First-principles data

Crystal; Space group; Case; Method; Result; experiment
orthorhombic Sr2SnPbO6; Pmm2, no. 25; -; SevenNet-0 (machine-learned potential); lowest optical phonon at the zone centre (negative if imaginary) -50.30 cm⁻¹; -
ordered AlSe0.5S0.5; -; atomically thin sheet; PET-OMAD-S (machine-learned potential); lowest optical phonon at the zone centre (negative if imaginary) 62.60 cm⁻¹; -
rock-salt SrSe; Fm-3m; +3% biaxial strain in the (001) plane, other dimensions held; PBEsol; "lowest optical phonon at the zone centre (negative if imaginary) 108.7 cm⁻¹; mean electronic relative permittivity 5.267; long-wavelength refractive index (mean over directions) 2.295; birefringence (extraordinary less ordinary index) 0.011"; "unstrained SrSe (Fm-3m): refractive index = 2.22 (at 589 nm); unstrained SrSe (rock-salt, Fm-3m): electronic permittivity = 4.8"
ScPb2TaO6; Amm2; -2% biaxial strain in the (001) plane; PBE; lowest optical phonon at the zone centre (negative if imaginary) 53.28 cm⁻¹; -